Computed values

formula & space group & system & method & remark & result \\
\hline
BaS₂Y₂ & I4/mmm, no. 139 & - & LDA & - & volume 26.9 Å³ per atom \\
Pd₇W & I4/mmm, no. 139 & - & HSE06 & - & computed band gap 0.00 eV \\
MgMnNZn₂ & P4/mmm, no. 123 & - & LAK & not the ground state; doubtful & volume 15.2 Å³ per atom \\
Fe₂ReSi₃ & Cmmm, no. 65 & - & PBEsol & - & volume 14.0 Å³ per atom \\
Cd₅MgS₂Te₄ & P3m1, no. 156 & - & PBEsol & doubtful: the gap is so narrow that the bands may be inverted & mean electron mass 0.07 electron masses \\
CoInPt₆ & P4/mmm, no. 123 & (001) in-plane biaxial strain of -1% & PBEsol & not the ground state & lattice constant a 3.869 Å; lattice constant c 7.971 Å; density 18.71 g/cm³; mean distance to the nearest neighbour 2.709 Å; shortest distance from Pt to its first shell of neighbours 2.700 Å; longest distance from Pt to its first shell of neighbours 2.857 Å \\
BaFSbTe₂ & P2₁/c, no. 14 & - & SevenNet-l3i5+D3(BJ) (machine-learned potential) & - & shear modulus (Hill average) 12.44 GPa; Young's modulus (Hill average) 32.37 GPa; Poisson's ratio (Hill average) 0.301 \\
RhCo3Ni2Pt6 & I4/mmm & - & PBEsol+SOC & - & net moment 0.72 μB per atom \\
Pd₂Ti & I4/mmm, no. 139 & under 15 GPa & r²SCAN & - & density of states within about 0.2 eV of the Fermi level 0.600 states/eV per atom; mean Fermi velocity 3.632 10⁵ m/s \\
Co₂Ge₂PdPt & Amm2, no. 38 & under 3 GPa & HSE12s & - & density of states within about 0.4 eV of the Fermi level 0.237 states/eV per atom; largest spin moment on one atom 1.891 μB \\
Mg2CdY3Cu3 & Amm2 & - & HISS & - & density of states within about 0.2 eV of the Fermi level 0.613 states/eV per atom \\
HfS₈Sn₂V & P3m1, no. 156 & +1% biaxial strain in (0001), no Poisson relaxation & MVS & - & density of states within about 0.4 eV of the Fermi level 0.250 states/eV per atom; spin polarisation near the Fermi level 86.47 %; largest spin moment on one atom 1.314 μB \\
Ca₂GeP₂ & Cmc2₁, no. 36 & - & rSCAN & - & computed smallest direct gap 0.871 eV \\
Zr3Se5Te & R3 & - & r2SCAN+D3(BJ) & - & volume 26.6 Å³ per atom \\
AsKLiTl & R3m, no. 160 & - & PBEsol & - & elastic constant C13 10.55 GPa; elastic constant C33 28.92 GPa; elastic constant C44 8.68 GPa; Poisson's ratio (Hill average) 0.267; longitudinal speed of sound in a polycrystal 2.736 km/s; transverse speed of sound in a polycrystal 1.544 km/s \\
Ge₂Mg₄PdRh & P6̄m2, no. 187 & - & PBEsol+DMFT & - & largest lasting moment of a d shell in the paramagnet 0.024 μB; largest instantaneous moment of a d shell 1.055 μB; mass enhancement of the quasiparticles 1.019 \\